First-principles data

Q: What does r2SCAN meta-GGA give for KVO2(SO4) (space group No. 19)?
A: The ⟨V_Bader⟩(K) is 20.1 Å³, the ⟨V_Bader⟩(V) is 6.8 Å³, the ⟨V_Bader⟩(S) is 3.6 Å³ and the ⟨V_Bader⟩(O) is 15.8 Å³.

Q: What does r2SCAN meta-GGA give for TiRh5Ga4 (space group No. 123)?
A: The ⟨V_Bader⟩(Ti) is 9.7 Å³, the ⟨V_Bader⟩(Rh) is 17.0 Å³ and the ⟨V_Bader⟩(Ga) is 10.8 Å³.